First-principles data

a single Mo adatom on Co(0001) with Mg in a quarter of its top layer
functional: RPBE
remark: not checked against measurements; the adatom is metastable, as it's lower once it enters or rearranges the surface; a lower route may have been missed; the added element's arrangement is assumed
adatom–surface atom exchange barrier, Eex: 1.340 eV

gaseous In(EtCp)Me2, name: (ethylcyclopentadienyl)dimethylindium
functional: ωB97M-V//ωB97X-D3(BJ)
In 5p character of the added electron's orbital after structural rearrangement of the anion: 46 %
In 5s character of the added electron's orbital after structural rearrangement of the anion: 21 %
C 2p character of the added electron's orbital after structural rearrangement of the anion: 19 %
H 1s character of the added electron's orbital after structural rearrangement of the anion: 5 %
excess-electron orbital weight outside the occupied shells of the isolated atoms (rearranged anion): 6 %
r_rms of the excess-electron orbital (rearranged anion): 2.4 Å